Computed values

clean ruthenium (0001) surface, reaction Ru(EtCp)2 → C14H17Ru* + H* (by C-H scission; Ru(EtCp)2 = bis(ethylcyclopentadienyl)ruthenium) at a full inhibitor layer of butylsilane (bound by SiH3(nBu) → SiC4H10* + H2; 6.3 per nm²), less one molecule per cell,, simulation cell cross-section 1.57 nm² | r2SCAN+rVV10 (remark: not checked against measurements; from a constrained structure, not a true saddle; the reference layer relaxed to a lower form) | ΔE‡ relative to the separated reactants 4.21 eV | E_TS − E_IS, with the adsorbed state as initial state (IS) 4.86 eV | transition-state energy difference between the inhibited and uninhibited surfaces (inhibited − uninhibited, each at its best site) 6.51 eV
amorphous HfO2 with 6.7 OH per nm², reaction O-H* + Mo(NMe2)4 → O-Mo(NMe2)3* + HNMe2 (Mo(NMe2)4 = tetrakis(dimethylamido)molybdenum), 1.19 nm² cell | HSE06-D3(BJ)//r2SCAN+rVV10 (remark: r2SCAN+rVV10 missed its lab check on barriers; a spin crossing wasn't calculated; its electronic state is in doubt; one patch of a glass that a learned potential made; the path was followed in a higher electronic state) | ΔE‡ relative to the separated reactants -1.21 eV
clean tungsten (110) surface, reaction MoCl5 → MoCl4* + Cl* at a full inhibitor layer of phenol (bound by phenol → C6H5O* + ½ H2; 2.7 per nm²), less one molecule per cell,, simulation cell cross-section 1.48 nm² | rev-vdW-DF2//r2SCAN+rVV10 (remark: not checked against measurements) | ΔE‡ relative to the separated reactants -3.99 eV | E_TS − E_IS, with the adsorbed state as initial state (IS) 0.13 eV | transition-state energy difference between the inhibited and uninhibited surfaces (inhibited − uninhibited, each at its best site) 2.14 eV | energy change of reaction from isolated reactants to adsorbed products -4.79 eV